MnSn₂F₁₁ [C2]
functional: r2SCAN+U
electron effective mass: 1.70 m_e

CsCrP₂Se₂S₅ [C2]
functional: r2SCAN+rVV10
electron effective mass: 4.30 m_e

HfRuIrAl [F-43m]
functional: r2SCAN
electron effective mass: 0.28 m_e

K5CoO2S [P4/mmm]
functional: r2SCAN+rVV10
electron effective mass: 0.95 m_e

TlY₂PuO₈ [Cmmm]
functional: r2SCAN
electron effective mass: 32.00 m_e

Ba₃MnMo₂O₉ [C2]
functional: r2SCAN+U
electron effective mass: 1.00 m_e

CoSn₃(PO₄)₄ [Pm]
functional: r2SCAN+U
electron effective mass: 0.95 m_e

CuCNH₂S₂ [P2₁2₁2₁]
functional: r2SCAN
electron effective mass: 1.80 m_e

RbLiSbCl₆ [P312]
functional: r2SCAN+rVV10
electron effective mass: 6.60 m_e

YAsS₃ [Ama2]
functional: r2SCAN+rVV10
electron effective mass: 0.35 m_e

Ca₂Sb [I4/mmm]
functional: HSE06
electron effective mass: 0.71 m_e

Li₂CeSbS₄ [Imma]
functional: r2SCAN
electron effective mass: 0.79 m_e